a shorted capacitor of polar (Pca21) Hf0.5Zr0.5O2 (001) between Mo(110) electrodes, 8 cation planes thick, ordered alloy, bcc Mo strained to fit the film, abrupt single-domain model, polarization counted from cubic fluorite, with La in place of all the outermost cations and 1/2 O removed for each outermost cation at its top interface, polarized toward the top interface by r²SCAN+rVV10 (remark: not checked against measurements) -> out-of-plane E-field in the film (negative if depolarizing) -0.3 MV/cm
shorted thin-film capacitor of wurtzite-structured Zn0.67Mg0.33O(0001) with Al-terminated RuAl(001) as top and bottom electrodes, 8 cation planes thick, ordered alloy with zigzag chains of the rarer cation, CsCl-type RuAl strained to fit the film, abrupt single-domain model by r²SCAN+rVV10 (remark: not checked against measurements; the electrode is strained by up to 5.9%; sensitive to the k-mesh; carriers spilled into the film in r2SCAN+rVV10, so barriers and fields reflect a pinned band edge, not the interface) -> out-of-plane E-field in the film (negative if depolarizing) -1.8 MV/cm
a shorted capacitor of wurtzite Al0.67Sc0.33N (0001) between Ti-ended TiN(111) electrodes, 8 cation planes thick, ordered alloy with zigzag chains of the rarer cation, rock-salt TiN strained to fit the film, abrupt single-domain model, with 1 N removed and 1 O added for each outermost cation at its top interface, polarized away from the top interface by r²SCAN+rVV10 (remark: not checked against measurements; the electrode is strained by up to 5.6%) -> out-of-plane E-field in the film (negative if depolarizing) 4.0 MV/cm
ferroelectric Pca2_1 ZrO2(001) film sandwiched between Mo(110) electrodes under short-circuit conditions, 8 cation planes thick, bcc Mo strained to fit the film, abrupt single-domain model, polarization counted from cubic fluorite, with 1 O added for each outermost cation at its top interface, polarized away from the top interface by r²SCAN+rVV10 (remark: not checked against measurements) -> out-of-plane E-field in the film (negative if depolarizing) -1.7 MV/cm
ferroelectric Pca2_1 ZrO2(001) film sandwiched between W(110) electrodes under short-circuit conditions, 8 cation planes thick, bcc W strained to fit the film, abrupt single-domain model, polarization counted from cubic fluorite, with 1/2 O removed and 1/2 N added for each outermost cation at its top interface, polarized toward the top interface by TASK on r²SCAN+rVV10 geometries (remark: not checked against measurements) -> out-of-plane E-field in the film (negative if depolarizing) -1.2 MV/cm
zero-bias junction of FE Hf0.5Zr0.5O2(001) (Pca2_1) with Ti-terminated TiN(111) on both sides, 8 cation planes thick, ordered alloy, rock-salt TiN strained to fit the film, abrupt single-domain model, polarization counted from cubic fluorite, with La in place of all the outermost cations and 1/2 O removed for each outermost cation at its top interface, polarized away from the top interface by PBEsol on r²SCAN+rVV10 geometries (remark: not checked against measurements; the film became distorted at an interface) -> out-of-plane E-field in the film (negative if depolarizing) -7.6 MV/cm